CaVZnF6 in P312 (+3.6% biaxial strain in the (0001) plane, other dimensions held) was studied in MACE-MPA-0 (machine-learned potential), where its softest optical mode frequency at q = 0 (negative if unstable) equals 118.4 1/cm.

PbCdSSe in P63mc was studied in r2SCAN, where its m_h* (harmonic average over directions) equals 0.814 m_0.

Within PBEsol, CdB2PbO6 in R-3 (under biaxial strain of +2.4% in the (10-10) plane) is found to have a strain energy per atom of 7.265 meV per atom and an average in-plane stress (tensile positive) of 4.200 GPa.

Within r2SCAN, V3SnC2 in P63/mmc is found to have a DOS near E_F (about ±0.4 eV) of 0.805 states/eV per atom.